Calculated properties

Crystal, Symmetry, System, observed, Theory, Remark, Result
polar orthorhombic (Pca21) HfO2 with Sr on 3.12% of the cation sites and compensating vacancies on 1.56% of the O sites, -, "(001) film with ε_xx = ε_yy = 0% in the film plane, one Hf31SrO63 SQS supercell, homogeneous reversal, former spacer layers carrying the polarization afterwards and former polar layers acting as spacers", -, HSE06 on r2SCAN+rVV10 geometries, the band's highest image may be no saddle, theoretical VBM–CBM gap (at the transition state) 5.62 eV
six-coordinated surface site of ScF3(100), -, "reaction Sc* + 3 F* + 2 CH4(g) → Sc vacancy + ScF(CH3)2(g) + 2 HF(g) at a top Sc atom (originally bonded to 6 F), 1.62 nm² surface cell", -, RPBE//r2SCAN+rVV10, r2SCAN+rVV10 missed its lab check on which materials etch; includes a rearrangement of the surface; the vacancy's form may be peculiar to r2SCAN+rVV10, energy change of the overall reaction per etched atom 9.42 eV
Si3N4, P63/m, "β-Si3N4-type structure, in tension along [10-10], other stresses relaxed", -, PBEsol, -, Cauchy stress at 1% tensile strain 3.16 GPa; Cauchy stress at 2.5% tensile strain 8.02 GPa; Cauchy stress at 5% tensile strain 16.3 GPa; Cauchy stress at 7.5% tensile strain 24.5 GPa; Cauchy stress at 10% tensile strain 32.7 GPa; Cauchy stress at 12.5% tensile strain 40.3 GPa
"AlN(10-10), with one F on each top Al and one H on each top N, after adsorbing 2.2 HF per nm²", -, "removal of one surface atom as NH3(g), 0.93 nm² cell", -, rev-vdW-DF2//r2SCAN+rVV10, "not checked against measurements; a rebuilt layer, which a real surface needn't reach; an upper bound", "energy cost of removal at the easiest site found, with any ligands abstracted from the surface 1.02 eV"
gas-phase dissociative ionization e⁻ + Ga(vinyl)2 → Ga(vinyl) + C2H3⁺ + 2 e⁻, -, -, -, PBE0-D3(BJ)//ωB97X-D3(BJ), not checked against measurements, thermochemical reaction threshold ΔE(0 K) 10.48 eV
α-cristobalite SiO2(101) with 4.9 single silanols per nm², -, "etch step (*O)3Si(OH) + H2O(g) + NH3(g) → (*O)2Si(OH)2 + *OH + NH3(g) (H2O breaking the Si-O back bond, with NH3 as the proton's relay), 1.63 nm² cell", -, transition-state theory on HSE06-D3(BJ)//r2SCAN+rVV10, r2SCAN+rVV10 missed its lab check on barriers; the products lie above the transition state, log10 of the rate constant in s⁻¹ for reaction from the adsorbed state at 25 °C -6.9; log10 of the rate constant in s⁻¹ for reaction from the adsorbed state at 250 °C 0.9; log10 of the rate constant in s⁻¹ for reaction from the adsorbed state at 600 °C 4.9
α-GeTe, No. 160, Ru_i center, -, HSE06, a lower state may be missing; a charge may not be stable; this method missed its lab check on levels, photoluminescence linewidth at room temperature for recombination of a valence-band hole with the defect in charge state -1 0.21 eV
reaction MoCp2Cl2* + BH2* → MoCp2Cl* + BH2Cl* on Mo(110), -, -, -, harmonic transition-state theory on r2SCAN+rVV10//rev-vdW-DF2, "the same calculation in rev-vdW-DF2 missed its lab check on barriers; the barrier may be far too high, as the path may not begin at the reactant's lowest pose", "base-10 logarithm of the per-site forward rate constant in s⁻¹ at 200 °C and unit coverages -7.0; base-10 logarithm of the per-site forward rate constant in s⁻¹ at 300 °C and unit coverages -3.6; base-10 logarithm of the per-site forward rate constant in s⁻¹ at 400 °C and unit coverages -1.1; log10 of the reverse rate constant in s⁻¹ at 300 °C, per site at unit coverages -23.6"
orthorhombic PtSi (101), No. 62, "outer planes as cut: Si/Si/Si/Pt at depths of 0.0/0.8/1.5/1.6 Å, axes: 5.7 × 3.6 × 6.0 Å", PtSi (Pnma): work function 5.4 eV (300 K), rev-vdW-DF2, not checked against measurements, workfunction 4.60 eV
amorphous TiO2 with 4.1 OH/nm², -, "reaction Hf(OiPr)4 → Hf(OiPr)3* + OiPr* (Hf(OiPr)4 = tetraisopropoxohafnium), 1.46 nm² supercell", -, r2SCAN+rVV10, one patch of a glass that a learned potential made, Bader partial charge on the reacting Ti atom in the transition-state structure 2.35 e; Bader partial charge on the reacting Hf atom in the transition-state structure 2.67 e
monoclinic WO3, No. 14, N_i center, -, DD-RSH-CAM, a lower state may be missing; this method missed its lab check, charge-state transition level (3+/+) referenced to the VBM 2.87 eV; charge-state transition level (3+/+) under the CBM 1.00 eV; charge-state transition level (+/0) referenced to the VBM 3.03 eV; charge-state transition level (+/0) under the CBM 0.84 eV
amorphous In-Ga-Zn oxide (In:Ga:Zn = 10:1:1), -, "O atom (bonded to 3 In; 3.77 Å from the defect) at interstitial H (charge +1; as a hydroxyl; nearest metals Zn at 2.2 Å, In at 2.5 Å, In at 2.6 Å, In at 2.7 Å and In at 2.9 Å)", -, r²SCAN, "not checked against measurements; a learned potential made the glass; without the cell's charged background, about 0.2 eV higher per unit of positive charge; with the core hole its sign may differ", "ΔE_B(O 1s, initial state) with respect to the pristine-film O average -0.32 eV; defect-induced initial-state shift in the O 1s binding energy of the same atom 0.11 eV"
H2O adsorbate on a clean InP(110) substrate, -, "adsorbed as the whole molecule, 0.68 per square nanometre", -, HSE06-D3//r2SCAN+rVV10, the same calculation in r2SCAN+rVV10 missed its lab check, "adsorption energy, negative when adsorption is favourable -0.92 eV"
(10-14) facet of MgCl2, -, "reaction Mg(CH3CN)* + 2 Cl* → Mg vacancy + MgCl2(CH3CN)(g) at a top Mg atom (originally bonded to 5 Cl), 1.56 nm² surface cell", -, HSE06-D3(BJ)//r2SCAN+rVV10, not checked against measurements, energy change on desorption of the etch product 3.27 eV
"h-BN-like GaN with 50% Sc substitution on the cation sublattice, layers constrained to be planar", -, "lattice-matched in plane to wurtzite (0001), biaxially strained by -3%, one SQS supercell (Ga24Sc24N48)", -, HSE06 on r2SCAN+rVV10 geometries, this method missed its lab check, theoretical VBM–CBM gap (counting any defect levels) 2.82 eV
interstitial H in amorphous In-Ga-Zn oxide (In:Ga:Zn = 1:1:2), -, 162-atom sample no. 3, -, HSE06 + transition-state theory with r2SCAN prefactors, "a learned potential made the glass; the activation energy is too high, to judge by measurements", "E_a of defect diffusion in charge state +1, 100–400 °C 1.03 eV; common logarithm of the pre-exponential diffusion constant D₀ in cm² s⁻¹, charge state +1, 100 to 400 °C -1.5"
otherwise H-saturated Ge(001)(2×1), -, "reaction Cl* + H* → HCl(g) (recombinative desorption) at the two atoms of one dimer (Ge-Cl and Si-H), 2.56 nm² surface cell", -, transition-state theory on HSE06-D3(BJ)//r2SCAN+rVV10, r2SCAN+rVV10 missed its lab check on barriers; the products lie above the transition state; the saddle may be that of another motion, log10 of the rate constant in s⁻¹ at 300 °C -5.3; log10 of the rate constant in s⁻¹ at 400 °C -2.3; log10 of the rate constant in s⁻¹ at 500 °C -0.1
an isolated pair of neutral Xe and Lu atoms, -, "lowest electronic state found, relative to the separate atoms", -, scalar-relativistic r2SCAN, not checked against measurements, interatomic potential energy U(r) at r = 1.5 Å 46.15 eV; interatomic potential energy U(r) at r = 1.6 Å 32.64 eV; interatomic potential energy U(r) at r = 1.8 Å 16.54 eV; interatomic potential energy U(r) at r = 2 Å 8.516 eV; interatomic potential energy U(r) at r = 2.2 Å 4.430 eV; interatomic potential energy U(r) at r = 2.4 Å 2.298 eV
monoclinic HfO2, -, "S_O center, charge +3, spin 1/2, on the O site with 3 Hf at a mean 2.08 Å, about C1 symmetry, nucleus: Hf with 6 O at 2.01 to 2.29 Å and 1 S at 2.49 Å, 2.49 Å from the atom with the most spin", -, HSE06, this charge is never the stable one; the isotropic part lacks core polarization, ¹⁷⁷Hf Fermi contact hyperfine interaction -9.06 MHz; b(¹⁷⁷Hf) in A∥ = a + 2b -0.91 MHz
transition state for the gas-phase reaction of Si(OCH3)3(CH2CH2CH3) with B(OH)(OSiH3)2 to give Si(OCH3)2(CH2CH2CH3)(OB(OSiH3)2) and CH3OH, -, singlet path; second reactant: a molecular model of boron's hydroxyl; surface modeled: silica, -, ωB97X-D3(BJ), -, imaginary frequency magnitude 290 cm⁻¹; net Hirshfeld charge on the first reactant moiety 0.18 e
4H-SiC, P63mc, "B on C's site next to interstitial H, 4H polytype, charge 0, Cs symmetry, local vibrational mode: the 2nd highest of 2, a bend or wag of H across its bond to B", -, r²SCAN, -, kinetic energy distribution (KED) fraction for the H atom in the defect 0.95; angle between the c axis and the displacement of the defect H atom 36 degrees
the reaction BH* → B* + H* on Ru(0001), -, -, -, RPBE//rev-vdW-DF2, -, "forward barrier E_a,fwd, referenced to the adsorbed reactant 0.38 eV"
amorphous Al2O3 with 7.2 OH per nm², -, "reaction MoOF4 → MoOF3* + F* at a full inhibitor layer of acetic acid (bound by AcOH + OH* → C2H3O2* + H2O; 5.4 per nm²), less one molecule per cell,, 1.11 nm² cell", -, r2SCAN+rVV10, not checked against measurements; one patch of a glass that a learned potential made; the reference layer relaxed to a lower form; the slab has a lower form, "transition-state energy relative to the separated reactants 0.23 eV; activation barrier from the adsorbed state 1.27 eV; change in transition-state energy due to the inhibitor (inhibited − uninhibited, most favorable site on each) 0.92 eV; reaction energy to the adsorbed products, relative to the separated reactants -0.30 eV"
"cleavage by aqueous HF of the Si–N bond of SiF2-NH in cyclic SiF2NH(SiH2NH)2, a cluster model for silicon nitride", -, "3 extra explicit H2O, [etchant] = 1 M, associative pathway", -, LC-ωPBE-D3(BJ)/SMD//B3LYP-D4, this method missed its lab check; ωB97M-V's Si-N barriers are far below those from measured etch rates, Gibbs energy of activation at 25 °C taken as the largest increase from the reactants or any preceding minimum 52.8 kJ mol⁻¹; decadic logarithm of the Eyring–Polanyi rate per bond in s⁻¹ at 25 °C with etchant at 1 mol dm⁻³ 3.5
the gas-phase dissociative electron attachment e⁻ + CHF2CHF → CHF2CF + H⁻, -, "parent molecule: 1,2,2-trifluoroethyl radical", -, CCSD(T)//ωB97X-D3(BJ), not checked against measurements, thermochemical reaction threshold ΔE(0 K) 3.30 eV
the product complex of the gas-phase ligand exchange TiCpCl3 + BH3 → TiHCpCl2 + BH2Cl, -, singlet, -, PBE0-D3(BJ)//ωB97X-D3(BJ), not checked against measurements, ΔH(298 K) relative to separated reactants -78.8 kJ mol⁻¹
the reactant complex of the gas-phase ligand exchange SiH3N(CH3)2 + Al(CH3)3 → SiH3CH3 + Al(N(CH3)2)(CH3)2, -, singlet, -, ωB97M-V//ωB97X-D3(BJ), not checked against measurements, ΔH(298 K) relative to separated reactants -95.3 kJ mol⁻¹
gas-phase dissociative ionization e⁻ + SnH2(OMe)2 → SnH(OMe)2 + H⁺ + 2 e⁻, -, -, -, ωB97M-V//ωB97X-D3(BJ), not checked against measurements, thermochemical reaction threshold ΔE(0 K) 16.53 eV
single Mn atom on freestanding 1H-WSe2 monolayer with two adjacent Se column vacancies (four Se atoms missing), -, -, -, RPBE on r2SCAN+rVV10 geometries, the same calculation in r2SCAN+rVV10 missed its lab check, "depth of the deepest binding site below the free-atom energy (positive if bound) 2.35 eV; E_TS − E_free atom for penetration through the sheet -1.23 eV; energy relative to an adatom on the pristine sheet at its deepest site -2.44 eV; transition-state energy of through-layer migration, adatom on the pristine layer as reference -1.32 eV"
tetragonal (P42/nmc) Hf0.5Zr0.5O2 with Tm on 18.8% of the cation sites and compensating vacancies on 4.69% of the O sites, -, "stress-free, one quasi-random Hf13Zr13Tm6O61 cell", -, r2SCAN+rVV10, not checked against measurements; nearer to cubic than to tetragonal, direction-averaged optical permittivity 4.75
"missing O atom with 2 F atoms added, near the boundary of amorphous HfO2 on amorphous SiO2", -, "0.3 Å deep in a-HfO2, measured from interface 1", -, HSE06, one site in one model; not checked against measurements, "F binding energy, positive when bound, referenced to 2 separate F_i 4.8 Å into a-SiO2, E_F at the CBM of a-HfO2 0.77 eV"
low-density amorphous InGaZnO4 (5.24 g/cm³), -, "O atom (bonded to 2 Ga and 1 Zn; 3.70 Å from the defect) at interstitial H (charge -1; as H on metal; nearest metals Zn at 1.6 Å, Zn at 1.7 Å, In at 3.3 Å, Zn at 3.4 Å and Zn at 3.4 Å)", -, LAK on r2SCAN geometries, such values missed their lab check; a learned potential made the glass; usually not the lowest form at this charge, NQCC C_Q for ¹⁷O 5.00 MHz